{"formula": "U4Hf5P10 (uranium hafnium phosphide)", "sg": "C2/m, monoclinic", "xc": "r²SCAN", "volume [Å³ per atom]": 21}
{"formula": "KSr2Ti2TaN6(001) surface", "sg": "P4/nmm, tetragonal", "xc": "r²SCAN", "ionization potential [eV]": 2.7}
{"formula": "TiV3W6Hg2", "sg": "P-1", "xc": "r²SCAN", "energy of formation [eV per atom]": -0.1}
{"formula": "LaPt2Si2 (lanthanum platinum silicide)", "sg": "P4/nmm, tetragonal", "xc": "r²SCAN", "volume [Å³ per atom]": 18}